{"formula": "zircon-type hafnium orthosilicate", "case": "Si_Hf–Si_Hf, +2 charge state, S = 1, near-C1 symmetry", "xc": "r2SCAN on HSE06 geometries", "net spin on all the Hf atoms [electrons]": -0.02, "net spin on all the O atoms [electrons]": 2.04, "net spin on all the Si atoms [electrons]": -0.02}